Calculated properties

With TASK, we obtain for rhombohedral Sn4AuNi2 (R-3m, rhombohedral) (remark: not checked against measurements) a ρλ along the a axis at constant λ of 10.5 ×10⁻¹⁶ Ω m², a resistivity–mean free path product for transport along c, constant-λ approximation of 23.9 ×10⁻¹⁶ Ω m² and a direction-averaged ρ₀λ product (constant mean free path approximation) of 12.9 ×10⁻¹⁶ Ω m².
Calculations on CaAu2 (Imma) with RPBE (remark: not checked against measurements) yield a ρλ along the a axis at constant λ of 13.1 ×10⁻¹⁶ Ω m², a product of bulk resistivity and electron mean free path for current along b, with constant mean free path of 23.2 ×10⁻¹⁶ Ω m², a resistivity–mean free path product for transport along c, constant-λ approximation of 15.0 ×10⁻¹⁶ Ω m² and a direction-averaged ρ₀λ product (constant mean free path approximation) of 16.1 ×10⁻¹⁶ Ω m².